First-principles data

formula	space group	system	theory	remark	result
non-crystalline In-Zn oxide of metal composition In:Zn = 1:1	-	In atom (bonded to 5 O at 2.08 to 2.20 Å), quenched structure 6, no defects	HSE06 on r²SCAN geometries	such values missed their lab check, which had only other elements; a learned potential made the glass; the sign means little, as η is near 1	quadrupole coupling constant C_Q of ¹¹⁵In 153 MHz
CH3CH(CH3)OH* → CH3C(CH3)OH* + H* on ethylbenzene-precovered Ru(0001) (1.3 molecules/nm²)	-	1.59 nm² cell, PhEt: ethylbenzene	optB88-vdW//rev-vdW-DF2	the same calculation in rev-vdW-DF2 missed its lab check on clean surfaces' barriers	barrier height from the adsorbed reactant to the transition state 0.88 eV
Ru/o-Hf0.5Zr0.5O2/Ru stack in short circuit ((111)-oriented Pca2_1 film, (0001)-oriented metal)	-	6 cation planes thick, ordered alloy, hcp Ru strained to fit the film, abrupt single-domain model, polarization counted from cubic fluorite, with Zn in place of all the outermost cations and 1 O removed for each outermost cation at its top interface, polarized away from the top interface, planes counted from the interface that the polarization points away from	r²SCAN+rVV10	not checked against measurements	out-of-plane polar cation–anion displacement δz in cation plane 2 0.12 Å; out-of-plane polar cation–anion displacement δz in cation plane 3 0.13 Å; out-of-plane polar cation–anion displacement δz in cation plane 4 0.13 Å; out-of-plane polar cation–anion displacement δz in cation plane 5 0.13 Å; out-of-plane polar cation–anion displacement δz in cation plane 6 0.17 Å
alpha-GeSe	Pnma	interstitial Mn	r²SCAN+rVV10 with HSE06 band edges	a lower state may be missing; less sure for a partly filled d or f shell	(2+/0) defect level above the top of the valence band 0.72 eV; (2+/0) defect level below the bottom of the conduction band 0.64 eV